{"formula": "amorphous SiO2 with 4.1 × 10¹⁴ F atoms/cm²", "case": "etch step (*O)SiF3 + H(g) → *OH + SiF3(g) (H• breaking the last Si-O back bond, from the O side; once the site has reacted with 1 HF), initial Si coordination: F at 1.56, F at 1.57, F at 1.57, O at 1.61 Å, bond broken: 1.61 Å, lateral cell area 1.45 nm²", "xc": "r²SCAN+rVV10", "remark": "one edge is a state of the slab's back; one patch of a glass that a learned potential made; one site of one small amorphous model; the surface is metastable, as it has a lower form", "E_HOMO (slab, before reaction, vs. vacuum) [eV]": -8.87, "lowest unoccupied level of the slab relative to the vacuum level before reaction [eV]": -2.41, "E_HOMO − E_vac of the slab (after the step, any gaseous product desorbed) [eV]": -8.94, "vacuum-aligned lowest unoccupied level of the product slab, free of gaseous products [eV]": -2.52}
{"formula": "ordered Hf0.5Zr0.5O2", "sg": "Pc", "case": "W_Hf center, polar o-phase, (001) planes stacked Hf/Zr/Hf/Zr, q = +1, spin state S = 1/2, local symmetry ~C1", "xc": "DD-PBE0 on HSE06 geometries", "total hafnium spin population [electrons]": 0.01, "total oxygen spin population [electrons]": 0.21, "total tungsten spin population [electrons]": 0.74, "total zirconium spin population [electrons]": 0.03}
{"formula": "amorphous oxide of In and Zn in the atomic ratio 1:5", "case": "O atom (bonded to 1 In and 2 Zn at 1.90 to 2.15 Å), quenched structure 6, no defects", "xc": "r2SCAN", "remark": "such values missed their lab check; a learned potential made the glass", "C_Q(¹⁷O) [MHz]": 4.45, "ηQ": 0.88}
{"formula": "Ta2O5 in the amorphous state", "case": "reaction Ta-O + H2S → Ta-SH + H-O of one molecule with one Ta-O bond, representative scissile bond of 2.02 Å, attacked Ta center 6-fold coordinated by O, departing O 2-fold by Ta with a bond angle of 167°", "xc": "PBE0-D3(BJ) on r²SCAN+rVV10 geometries", "remark": "barely checked against measurements; a learned potential made the glass; other bonds change too; probably about 0.2 eV too low, to judge by coupled cluster on molecules; the search is unsure in glasses with a metal; includes the molecule's move from another atom, where it may react more easily; the attacked bond doesn't fully break", "E_act with respect to the molecule's most favorable state next to the bond [eV]": 1.63}
{"formula": "α-alumina", "case": "La_Al–La_Al, charge -1, spin 1/2, about C1 symmetry, nucleus: La with 10 O at 2.18 to 3.04 Å, part of the defect and with the most spin", "xc": "r²SCAN on HSE06 geometries", "Voronoi atomic spin population ρ [electrons]": 0.307}
{"formula": "amorphous Ga-Zn oxide (Ga:Zn = 2:1)", "case": "O atom (bonded to 3 Ga; 3.49 Å from the defect) at an O vacancy (charge +2; the missing O was bonded to 2 Ga and 2 Zn; nearest metals Ga at 2.1 Å, Zn at 2.2 Å, Ga at 2.4 Å, Ga at 3.5 Å and Zn at 3.5 Å)", "xc": "LAK on r²SCAN geometries", "remark": "such values missed their lab check; a learned potential made the glass; includes a lasting rearrangement of the glass", "C_Q(¹⁷O) [MHz]": 4.33}
{"formula": "CoSi2", "sg": "Fm-3m", "case": "K on Si's site", "xc": "r2SCAN", "K Bader charge [e]": 0.50, "local magnetic moment on K [μ_B]": 0, "Ω_rel [Å3]": 15.6, "d_min(K-Co) [angstrom]": 2.45, "d_min(K-Si) [angstrom]": 2.82}
{"formula": "fluorinated C-type Y2O3(111), 9.3 F per nm²", "case": "etch step *YF3 + *O + HF(g) + H2O(g) → *YF3-F + *O-H + H2O(g) (HF splitting its H-F bond over YF3 and O, with H2O as the proton's relay), simulation cell of 1.94 nm²", "xc": "r²SCAN+rVV10", "remark": "the surface has many forms, and lower ones may exist", "Y-F distance at the transition state (a bond that the reaction forms) [Å]": 2.27, "O···H distance in the TS, shorter of the two bonds that form [angstrom]": 1.24, "O···H distance in the TS, longer of the two bonds that form [angstrom]": 1.31, "scissile F–H bond length in the transition structure [angstrom]": 1.12, "scissile O–H bond length in the transition structure [angstrom]": 1.16, "lower bound on the wavenumber of the unstable (imaginary) mode at the TS [cm-1]": 777}
{"formula": "a free-standing (100) film of 6 cation layers cut from polar orthorhombic (Pca21) HfO2", "case": "polar axis c, 1×2 cell, bare, doped with 1 La for Hf and 1 F for O per 51 Å² cell, dopants in the outermost cation layer", "xc": "r²SCAN on r²SCAN+rVV10 geometries", "remark": "the same calculation in r2SCAN+rVV10 missed its lab check; the doped film is only metastable", "relative energy of La at this site vs. the film center (negative if more stable here) [eV per La]": -2.526}
{"formula": "Zr–N bond cleavage in ZrF3-NHZr(OH)3 (a cluster model of an oxidized zirconium nitride surface) by HF2⁻ in aqueous solution", "case": "3 additional explicit water molecules, 1 M etchant, pathway in which the metal first binds the incoming group", "xc": "ωB97M-V/SMD//B3LYP-D4", "remark": "this method missed its lab check; the metal has fewer neighbors than in many solids, so may react far more easily than its film; the metal may hold too few waters; ωB97M-V's barriers on metals are below measured ones; forms with a further bridge, which can be much lower, were left out", "gas-phase electronic component of the free-energy barrier at 25 °C [kJ mol⁻¹]": 153.4, "implicit-solvent correction to the activation free energy at 25 °C [kJ mol⁻¹]": -85.4, "ZPE correction to the activation free energy at 25 °C [kJ mol⁻¹]": -7.1, "thermal enthalpy contribution to ΔG‡ at 25 °C [kJ mol⁻¹]": 0.5, "−TΔS‡ at 25 °C [kJ mol⁻¹]": -0.6}
{"formula": "Mg and V co-doped wurtzite AlN (8.33% and 4.17% of cation sites, respectively)", "case": "zero external stress, single Al42Mg4V2N48 SQS cell, concerted ferroelectric switching via layered hexagonal geometry", "xc": "PBEsol", "remark": "not checked against measurements", "ferroelectric switching energy barrier [meV per formula unit]": 147.8, "ΔE between final and initial polarization states, E_final − E_initial, with dopants kept on their original sites [meV per formula unit]": 4.3, "half of the polarisation reversal 2P_s along the c-axis [μC/cm2]": 130.4}
{"formula": "OsSi", "sg": "Pm-3m", "case": "free-standing 0.62 nm thick (110) film, 3 atomic layers, 300 K, current along [1-10]", "xc": "PBEsol + non-self-consistent spin-orbit coupling on rescaled r²SCAN geometries", "remark": "not checked against measurements", "conductance per unit width in the ballistic limit [G₀/nm]": 5.49, "Sharvin conductance per unit cross section GSh/A [×10¹⁵ S/m²]": 0.682, "ratio of ballistic conductance per cross-sectional area to that of the bulk": 1.99, "fraction of bulk conductivity at the same constant scattering time": 1.28}
{"formula": "amorphous oxide of Ga and Zn in the atomic ratio 1:1", "case": "Ga atom (bonded to 4 O; 2.43 Å from the defect) at interstitial H (charge -1; as a hydroxyl; nearest metals Ga at 2.4 Å, Ga at 2.6 Å, Zn at 2.7 Å, Ga at 2.8 Å and Ga at 2.8 Å)", "xc": "r2SCAN", "remark": "not checked against measurements; a learned potential made the glass; metals trap two of the electrons; without the cell's charged background, about 0.2 eV higher per unit of positive charge; with the core hole its sign may differ", "initial-state gallium 1s core-electron binding energy minus its mean value in the film without defects [eV]": 0.14, "initial-state gallium 1s core-electron binding energy minus that of the same atom without the defect [eV]": 0.22}
{"formula": "ordered In0.125Al0.875N", "sg": "Cm", "case": "Ir_In center, chemically ordered alloy", "xc": "r²SCAN with HSE06 band edges", "highest thermodynamically stable charge state [e]": 2, "lower end of the stable charge-state range [e]": -2}
{"formula": "gas-phase reaction Rh(Me-amd)(C2H4)2 + NH3 → Rh(NH2)(C2H4)2 + HMe-amd", "case": "Me-amd: N,N'-dimethylacetamidinato", "xc": "transition-state theory on ωB97M-V//PBE0-D3(BJ)", "remark": "not checked against measurements; the saddle lies below the separated products; the barrier from the reactants' complex may be much higher", "log10(k_obs/s⁻¹) under pseudo-first-order conditions, 100 Pa co-reactant, 300 °C": -2.9, "log10(k_obs/s⁻¹) under pseudo-first-order conditions, 100 Pa co-reactant, 400 °C": -1.1}
{"formula": "gaseous TeMe(NiPr2)", "case": "name: (diisopropylamido)(methyl)tellurium", "xc": "binary-encounter-Bethe (BEB) theory on G0W0 levels//ωB97X-D3(BJ)", "remark": "not checked against measurements", "electron energy at which the ionization cross section peaks [eV]": 68}
{"formula": "monoclinic hafnium oxide", "case": "Ba_Hf–Ba_Hf, charge -1, spin 1/2, about C1 symmetry, nucleus: Ba with 10 O at 2.32 to 3.31 Å, part of the defect, 2.45 Å from the atom with the most spin", "xc": "DD-PBE0 on HSE06 geometries", "remark": "this charge is never the stable one; the isotropic part lacks core polarization", "isotropic ¹³⁷Ba hyperfine coupling a [MHz]": 61.9, "anisotropic ¹³⁷Ba hyperfine parameter b (A∥ = a + 2b) [MHz]": 23.2}
{"formula": "nitrogen-vacancy–fluorine complex near the interface of Si3N4-capped polar GaN", "case": "distance from interface 1 1.4 Å, within GaN, (0001) Ga-face in contact with Si3N4", "xc": "r2SCAN", "remark": "one site in one model; not checked against measurements", "Eb (>0 bound) vs. interstitial F at 4.9 Å in GaN, EF = E_VBM(GaN) [eV]": 5.76, "dissociation energy to interstitial F 4.9 Å inside the GaN, Fermi level at the middle of the GaN band gap [eV]": 4.31, "energy to release F into an interstitial site 4.9 Å into GaN, Fermi level at the GaN conduction-band minimum [eV]": 2.60}
{"formula": "Ar at the Σ5 (001) twist grain boundary in bcc Mo", "case": "one segregated atom for every 0.99 nm² of boundary", "xc": "RPBE", "remark": "the same calculation in r2SCAN missed its lab check", "E_seg,min (from a bulk Mo substitutional site, negative if bound) [eV]": -1.62}
{"formula": "4H-silicon carbide", "case": "Al_i center, 4H phase, 1 × 10^20 cm^-3 of defects with charge +1, ignoring scattering by free carriers, mean over crystal directions", "xc": "PBEsol (partly with r²SCAN force constants) + T-matrix and Boltzmann transport", "remark": "the same calculation in r2SCAN missed its lab check on dopants that give free carriers; the defect's scattering is probably a little low; from a small supercell, whose images affect the defect strongly", "300 K lattice thermal conductivity with phonon MFPs boundary-limited to 20 nm [W m-1 K-1]": 22.0, "300 K lattice thermal conductivity with phonon MFPs boundary-limited to 100 nm [W m-1 K-1]": 44.0, "300 K lattice thermal conductivity with phonon MFPs boundary-limited to 1000 nm [W m-1 K-1]": 80.7}
{"formula": "V-doped 4H-SiC (P6₃mc, 1.3×10²¹ cm⁻³, 2.78% of Si sites substituted)", "case": "ordered neutral k-site dopants, 4 C neighbors, undoped-host lattice (r2SCAN), site sym. m, w/o SOC", "xc": "HSE06 on r²SCAN geometries", "remark": "not checked against measurements; another form is close in energy, and other methods may prefer it", "centre energy of the second-lowest minority-spin V d band in the conduction band relative to Ev [eV]": 4.97, "bottom of the second-lowest minority-channel V d state in the conduction band, referenced to the valence band top [eV]": 4.80, "E_top of the second-lowest minority-spin V-d resonance in the conduction band, relative to the valence-band maximum [eV]": 5.04, "fractional occupancy of the second-lowest V d-derived level in the conduction band, minority spin [%]": 0.0, "V site share of the second-lowest spin-minority V d resonance in the conduction band [%]": 39}
{"formula": "gaseous Ir(dmae)", "case": "name: (2-dimethylaminoethoxo)iridium", "xc": "binary-encounter-Bethe (BEB) theory on G0W0 levels//ωB97X-D3(BJ)", "remark": "not checked against measurements", "total cross section for ionization by electron impact at 50 eV [Å²]": 25.7, "total cross section for ionization by electron impact at 70 eV [Å²]": 26.6, "total cross section for ionization by electron impact at 100 eV [Å²]": 25.7, "total cross section for ionization by electron impact at 200 eV [Å²]": 20.3, "total cross section for ionization by electron impact at 500 eV [Å²]": 11.9, "total cross section for ionization by electron impact at 1000 eV [Å²]": 7.20}
{"formula": "amorphous hydrogenated silicon carbide (a-SiC:H) containing 42 at.% hydrogen (Si40C44H60 model)", "case": "reaction Si-C + HBr → Si-Br + H-C of one molecule with one Si-C bond, at one 1.9 Å bond picked for a low transition state, with the attacked Si bonded to 4 C, and the leaving C to 4 Si at angles of 84°, 104° and 136° to the bond, in the product", "xc": "r²SCAN+rVV10", "remark": "the glass is a bond-switching model", "Bader charge on the attacked Si atom [e]": 2.66, "Bader charge of the leaving carbon [e]": -2.09, "q_Bader(Br of the molecule) [e]": -0.65, "transferred-H Bader charge [e]": 0.00}
{"formula": "ordered Mg0.125Zn0.875Se", "sg": "F-43m", "case": "Pt_Mg center, chemically ordered alloy", "xc": "HSE06", "spectral width of the emission at T = 300 K (h⁺ capture, initial q = -1) [eV]": 0.27}
{"formula": "polar orthorhombic (Pca21) HfO2 with La on 9.38% of the cation sites and V on 9.38% of the cation sites", "case": "0 GPa, Hf26La3V3O64 quasirandom supercell, single configuration, single domain, 1-axis on the long axis, 3-axis on the polarization vector as defined from cubic fluorite", "xc": "PBEsol", "remark": "not checked against measurements; the polar phase is strongly distorted", "elastic stiffness constant C11 [GPa]": 161, "elastic stiffness constant C22 [GPa]": 294, "elastic stiffness constant C33 [GPa]": 318, "elastic stiffness constant C23 [GPa]": 107, "elastic stiffness constant C13 [GPa]": 52, "elastic stiffness constant C12 [GPa]": 61}
{"formula": "zinc-blende InP", "sg": "F-43m", "case": "Au on In's site, charge +1, spin 3/2, about Td symmetry, nucleus: P with 4 In at 2.56 to 2.57 Å, 6.42 Å from the atom with the most spin, mean of 12 alike", "xc": "r²SCAN on HSE06 geometries", "remark": "the ground state is unsure", "Voronoi atomic spin population ρ [electrons]": 0.038}
{"formula": "wurtzite GaN", "sg": "P63mc", "case": "Al on Ga's site next to Ca on Ga's site, charge +1, spin 1, about C1 symmetry, nucleus: Ga with 4 N at 1.93 to 1.96 Å, 1.96 Å from the atom with the most spin", "xc": "r²SCAN on HSE06 geometries", "⁶⁹Ga quadrupole coupling constant [MHz]": 17.8, "Voronoi atomic spin population ρ [electrons]": -0.008}
{"formula": "silicon adatom on a single layer of InSe in vacuum, with no substrate", "xc": "r²SCAN+rVV10 + spin-orbit coupling", "remark": "such values missed their lab check", "(2+/1+) charge transition level above the VBM [eV]": 0.21, "(2+/1+) charge transition level below the CBM [eV]": 1.84, "position of the +2/+1 defect transition level relative to E_vac [eV]": -6.03}
{"formula": "aqueous oxidation of the Si-Si bond of SiH2-SiH2 in the ring SiH2(SiH2)4 (a cluster model of amorphous silicon) by peracetic acid", "case": "1 M etchant plus 3 more explicit water molecules, one-step oxidation channel, not the lowest channel identified", "xc": "LC-ωPBE-D3(BJ)/SMD//B3LYP-D4", "remark": "this method missed its lab check", "overall free-energy barrier ΔG‡ (25 °C, largest climb from the reactants or any earlier minimum) [kJ mol⁻¹]": 126.1}
{"formula": "amorphous Ga2O3", "case": "O atom (bonded to 3 Ga; 3.27 Å from the defect) at an O vacancy (charge +2; the missing O was bonded to 3 Ga; nearest metals Ga at 1.9 Å, Ga at 2.1 Å, Ga at 2.4 Å, Ga at 3.5 Å and Ga at 3.5 Å)", "xc": "HSE06 on r²SCAN geometries", "remark": "such values missed their lab check; a learned potential made the glass", "C_Q(¹⁷O) [MHz]": 3.93}
{"formula": "cleavage of the Al(C2H5)2–dmap bond of adsorbed Al(C2H5)2(dmap) on the Al-terminated (100) surface of NiAl", "case": "dmap: 1-dimethylamino-2-propoxide", "xc": "r²SCAN+rVV10//rev-vdW-DF2", "remark": "the same calculation in rev-vdW-DF2 missed its lab check", "Ea from the adsorbed reactant [eV]": 0.46, "transition-state energy referenced to the vapour-phase reactant [eV]": -2.06}
{"formula": "rhombohedral yttrium oxyfluoride", "case": "Be_Y center", "xc": "r2SCAN", "r_min(Be–F), charge state q = +3 [angstrom]": 1.59, "displacement of Be from the lattice site in charge state +3 [angstrom]": 1.08, "r_min(Be–O), charge state q = +1 [angstrom]": 1.60, "displacement of Be from the lattice site in charge state +1 [angstrom]": 0.79, "r_min(Be–O), charge state q = -1 [angstrom]": 1.61, "displacement of Be from the lattice site in charge state -1 [angstrom]": 1.03}